Calculated properties

BiTeO3I(100) surface (space group P2_1/c) by r2SCAN+rVV10 => semilocal electron affinity χ = E_vac − EC 3.76 eV, IE (semilocal DFT) 6.49 eV
Al3Sc5Ba2O2 (space group I4/mmm) by PBEsol => ρ_calc 3.88 g cm⁻³, energy relative to the most stable decomposition products 67 meV per atom, density of states at the Fermi level 0.29 per eV per atom
In4Rb (space group I4/mmm) by r²SCAN => ρ_calc 5.81 g cm⁻³, density of states at the Fermi level 0.314 per eV per atom
WTa27ZnSi8N40 (space group R3m) by r²SCAN => magnetization M 0.00 μB/atom
Nb2FeAl3 (space group P4332) by r²SCAN => ρ_calc 5.92 g cm⁻³, energy relative to the most stable decomposition products -41 meV per atom, E_coh 5.13 eV/atom, density of states at the Fermi level 0.50 per eV per atom
Cu2Sb-type AlMnGe (space group P4/nmm) by revTPSS => magnetization M 0.67 μB/atom [experimental value: saturation moment per atom 0.567 μB (Cu2Sb type)]
Ti3C2O2(0001) surface (space group R-3m) by r2SCAN+rVV10 => work function 5.94 eV
IrRuTaMg (space group F-43m) by r²SCAN => mean atomic volume 15.1 Å³ per atom
CaO2 (space group Pa-3) by r2SCAN+rVV10 => shear modulus 14 GPa, Young's modulus (Y) 40 GPa
BiIrO4 (space group P21/c) by r²SCAN => mean atomic volume 12.6 Å³ per atom
Pd9Ac8Se12 (space group I-42d) by r²SCAN => formation enthalpy -1.50 eV/atom
PtGaGe (space group F-43m) by r²SCAN => magnetization M 0.00 μB/atom